DFT results

silver, (111) surface plane, film thickness 12.0 Å by PBE+D3(BJ) -> DOS near E_F (about ±0.2 eV) 0.279 states/eV per atom
ZrN, (10-10) film, about 8 Å thick, with Ta for the outermost Zr by DFT (r2SCAN) -> DOS near E_F (about ±0.2 eV) 0.256 states/eV per atom
NbNi3 (space group Pmmn, #59), (100) surface plane, film thickness 6.3 Å by DFT-PBEsol -> DOS near E_F (about ±0.2 eV) 0.510 states/eV per atom
rhombohedral molybdenum diboride, (11-20) surface plane, film thickness 6.0 Å by DFT-PBEsol -> DOS near E_F (about ±0.2 eV) 0.455 states/eV per atom
ZrTiN2 (space group P-6m2), (11-20) surface, 4.6 Å film by DFT (LDA) -> DOS near E_F (about ±0.2 eV) 0.682 states/eV per atom
LaPt2GeSi (space group Pmm2), (010) surface, 6.5 Å film by DFT (r2SCAN) -> DOS near E_F (about ±0.2 eV) 0.594 states/eV per atom
body-centered tetragonal indium, (001) surface plane, film thickness 13.6 Å by WC+SOC -> DOS near E_F (about ±0.2 eV) 0.445 states/eV per atom
In3Sn2 (space group C2/m, #12), (110) surface plane, film thickness 13.8 Å by DFT-PBE -> DOS near E_F (about ±0.2 eV) 0.479 states/eV per atom
ordered AlSb0.5As0.5 (space group P4mm, #99), isolated sheet, 4 layers thick by DFT (LDA) -> DOS near E_F (about ±0.2 eV) 0.094 states/eV per atom
HfSTe (space group P3m1, #156), isolated sheet, 2 layers thick by DFT (LDA) -> DOS near E_F (about ±0.2 eV) 0.241 states/eV per atom
HfTaSe4 (space group P2/m, #10), isolated sheet, 2 layers thick by optB86b-vdW (remark: doubtful) -> DOS near E_F (about ±0.2 eV) 0.392 states/eV per atom
CoNiSi4 (space group Pmmn, #59), (100) surface plane, film thickness 7.5 Å by DFT (LDA) -> DOS near E_F (about ±0.2 eV) 0.408 states/eV per atom
Ta3CN2 (space group Ama2, #40), (010) surface plane, film thickness 13.5 Å by DFT-PBE -> DOS near E_F (about ±0.2 eV) 0.366 states/eV per atom
Ti2Co2NiSi4 (space group P3m1, #156), (11-20) surface plane, film thickness 3.7 Å by DFT-PBEsol -> DOS near E_F (about ±0.2 eV) 0.661 states/eV per atom
CsCl-type BeNi, (110) surface plane, film thickness 7.3 Å by DFT-PBEsol -> DOS near E_F (about ±0.2 eV) 0.481 states/eV per atom
TiGeSi (space group Fdd2, #43), (010) surface plane, film thickness 4.3 Å by DFT-PBE -> DOS near E_F (about ±0.2 eV) 0.754 states/eV per atom